Ba4Sb6O19 (I41/amd) / DFT-r2SCAN / shear modulus: 80 GPa / Young's modulus: 199 GPa
MoOsB4 (Pmmn), (011) slab / DFT-r2SCAN / adsorption energy of H2O by r2SCAN: -0.97 eV / adsorption energy of NH3 by r2SCAN: -1.41 eV / adsorption energy of H2O less that of NH3 by r2SCAN: 0.44 eV
Sc2SiSe (Cmcm), (010) slab / DFT-r2SCAN / work function: 3.50 eV
InAlSe2 (I4/mcm) / r2SCAN+rVV10 / bulk modulus: 38 GPa
Hf15Ti47TaSi (Pm), compare: mixture / DFT (LDA) / volume in LDA: 17.16 Å³ per atom / formation energy in LDA: 0.015 eV per atom
Cu2InO4 (I41/a), (211) slab / r2SCAN+U+rVV10 / surface energy: 1.45 J/m2
Pt3AgSn4 (P63/mmc) / BEEF-vdW / volume: 22.2 Å³/atom
AlHfSbO6 (P42nm) / DFT-r2SCAN / hole self-trapping energy: 0.34 eV / depth of the self-trapped hole's level: 1.58 eV